We ran the RPA on a reaction (on r²SCAN's orbitals) on Zn5TeSe4 (I-4m2) and found that its energy to give off solid Se by the RPA is 1.77 eV per Se atom.